Simulation summary

Formula, Space group, Theory, Calculated electronic band gap [eV]
orthorhombic Ga2N4Sr3, Pnna, DD-RSH-CAM with spin-orbit coupling, 3.20
orthorhombic AsIrSe, Pmn2_1, HSE06, 1.14
orthorhombic CuRbS4Y2, Cmcm, HSE06, 1.98
Sr5HgGe2, I4/mcm, PBE, 0.00
SrSc2Po4, P2/c, HSE06, 0.99
monoclinic HBO2 (metaboric acid), P2_1, HSE06, 9.04
rhombohedral Li2Nb4O11, R3c, r2SCAN, 3.20
trigonal BrGeI, P3m1, HSE06, 2.81
monoclinic AuI4Li, P2_1/c, HSE06, 1.22
rhombohedral LiNaNb2O6, R3, evGW0, 5.41
trigonal Al2O6W, P312, HSE06, 3.96
tetragonal F7PSr, P42_12, HSE06, 9.75